crystal & space group & system & method & remark & result & experimental value \\
\hline
hatchite (PbAgTlAs$_2$S$_5$) & - & - & r2SCAN+rVV10 & - & density 5.78 g/cm³; energy above competing phases -9 meV/atom; cohesive energy 3.36 eV/atom & density 5.8 g/cm³ (hatchite, calculated from X-ray cell) \\
Ga$_4$HgSb$_4$Te & R3m & point defect Fe$_\text{i}$ & the study of a defect (r2SCAN, against HSE06's band edges) & - & defect's formation energy in mid-gap, under the growth that favours it 1.59 eV; interstitial's formation energy in mid-gap, from its element 1.59 eV & - \\
ammonium hexachloroplatinate ((NH4)2PtCl6) & Fm-3m, No. 225 & (553) surface & r2SCAN+rVV10 & perhaps lowered by a distortion & surface energy 0.21 J/m2 & - \\
Ga8Si7CO28 & P1 & - & HSE06 hybrid DFT & - & theoretical band gap 5.65 eV & - \\
Na2Sn(SO4)2 & R-3m & - & r2SCAN meta-GGA & - & depth of the self-trapped electron's level 2.57 eV; electron self-trapping energy 1.09 eV & - \\
V$_5$Sb$_4$ & I4/m & - & r2SCAN meta-GGA & - & density 6.68 g/cm³; energy above competing phases 65 meV/atom; cohesive energy 3.94 eV/atom; states at Fermi level 0.31 per eV per atom & - \\
SnGaMg$_5$ & P4/mmm & (112) facet & r2SCAN meta-GGA & on (112), next to Ga and Mg & barrier to splitting gaseous H2 in r2SCAN 0.734 eV; energy of H2's fragments side by side in r2SCAN -0.30 eV; transition-state energy for splitting H2 in r2SCAN 0.73 eV & - \\
SnHgAg$_2$TeS$_3$ & Cm & (001) facet & r2SCAN+rVV10 & - & surface energy 0.37 J/m2 & - \\